Calculated properties

1. monoclinic ordered Hf0.8Zr0.2Se2 [C2/m, monoclinic], nanosheet, 2 ML: PBE+D3(BJ) (remark: doubtful) m_e* 0.35 m₀
2. triclinic manganese disulfide [P-1, triclinic], nanosheet, 1 ML: LDA (remark: doubtful) m_e* 6.98 m₀
3. monoclinic ordered Ga0.375Al0.625Sb [Cm, monoclinic]: r2SCAN m_e* 0.08 m₀
4. tetragonal YAlF6 [P4/mmm, tetragonal]: r2SCAN m_e* 0.61 m₀
5. rhombohedral magnesium germanium nitride [R3m, rhombohedral]: r2SCAN m_e* 0.16 m₀
6. monoclinic ordered Ti0.5Zr0.5O2 [P2_1, monoclinic]: PBE (remark: doubtful) m_e* 4.11 m₀
7. Mg2CdHg3S6 [Cm]: r2SCAN m_e* 0.12 m₀
8. monoclinic Cd6TeS3Se2 [Cm, monoclinic]: r2SCAN m_e* 0.12 m₀
9. monoclinic HfSnPt2S8 [C2/m, monoclinic]: LDA (remark: doubtful) m_e* 0.36 m₀
10. monoclinic In4GaBP3As3 [Cm, monoclinic]: r2SCAN (remark: doubtful) m_e* 0.07 m₀
11. monoclinic ordered In0.2Al0.8P0.5As0.5 [Cm, monoclinic]: r2SCAN (remark: doubtful) m_e* 0.34 m₀
12. Hf2SnS2Se4 [Cm]: PBE+rVV10L (remark: doubtful) m_e* 0.63 m₀
13. monoclinic ordered SnS0.5Se1.5 [Cm, monoclinic], nanosheet, 1 ML: TPSS (remark: doubtful) m_e* 0.32 m₀
14. cubic Ge3C5 [P-43m, cubic]: PBE m_e* 0.34 m₀
15. Al4In2As5P [Cm]: PBE m_e* 0.08 m₀
16. rhombohedral Na2NbSbO6 [R3, rhombohedral]: LDA (remark: doubtful) m_e* 0.75 m₀